hydrogenated amorphous silicon carbide (SiC:H) with 42% H (modelled as Si40C44H60), reaction Si-CH3 + HBr → Si-Br + CH4 of one molecule with one Si-CH3 bond, at one 1.88 Å bond picked for a low transition state, with the attacked Si bonded to 4 C, and the leaving C to 3 H and 1 Si at angles of 106°, 108° and 120° to the bond by PBE0-D3(BJ) on r2SCAN+rVV10 geometries (remark: the same calculation in r2SCAN+rVV10 missed its lab check on reaction energies; the glass is a bond-switching model) -> final-state energy relative to the free reactant molecule and pristine glass (by-product in the gas phase, negative if exoergic) -1.31 eV
dissociation of adsorbed SiH2SiH2 into 2 adsorbed SiH2 on the Co/Si-terminated CoSi2(110) surface by optB88-vdW//rev-vdW-DF2 (remark: not checked against measurements) -> reaction energy at infinite separation of the adsorbed species 0.50 eV
the reaction Ru(dmbd)(CO)* → Ru(CO)* + dmbd* on Al/Ru-terminated RuAl(110), dmbd: 2,3-dimethylbutadiene by RPBE//rev-vdW-DF2 (remark: this method puts whole depositions too far uphill) -> reaction energy at infinite separation of the adsorbed species 0.76 eV
fragmentation of adsorbed SiF4 into adsorbed SiF3 and one fluorine adatom on the Si-terminated (112) face of tetragonal WSi2 with silicon predeposited at an areal density of 14.5 atoms/nm², supercell area of 1.24 nm² by RPBE//rev-vdW-DF2 (remark: not checked against measurements; an adsorbed state may be short-lived; the surface itself rearranges; the search may have missed a lower arrangement of the layer) -> reaction energy at infinite separation of the adsorbed species -0.84 eV
dissociation step *HCOOH → *HCO + *OH on I/Mo(321) with 5.4 I atoms per nm² already on the surface, supercell area of 1.11 nm² by RPBE//rev-vdW-DF2 (remark: not checked against measurements; the layer rearranges into a higher form than its reference, and a lower one may exist) -> reaction energy at infinite separation of the adsorbed species -1.53 eV
MgF2(110) slab, ligand transfer F* + SiHCl(CH3)2 → Cl* + SiHF(CH3)2, which hands Cl to a top Mg atom (originally bonded to 5 F), 1.58 nm² supercell by r2SCAN+rVV10 (remark: not checked against measurements; the ligand ends on another atom) -> ΔE_rxn from the most strongly bound state found to the separated products 1.30 eV
reaction Rh(acac)(cod)* + O* → Rh(cod)* + CH3C(O)2CHC(CH3)O* on Rh(211), acac: acetylacetonate, cod: 1,5-cyclooctadiene by r2SCAN+rVV10//rev-vdW-DF2 (remark: this method puts whole depositions too far uphill; the slab's lower magnetic state isn't used) -> reaction energy at infinite separation of the adsorbed species -0.06 eV
splitting of SiH3CH3* into CH3* and SiH3* on the silicon-terminated (110) face of Mo3Si already carrying 17.7 adsorbed fluorine atoms per square nanometer, supercell area of 1.35 nm² by r2SCAN+rVV10//rev-vdW-DF2 (remark: not checked against measurements; the surface itself rearranges; the layer rearranges into a higher form than its reference, and a lower one may exist) -> reaction energy at infinite separation of the adsorbed species 3.13 eV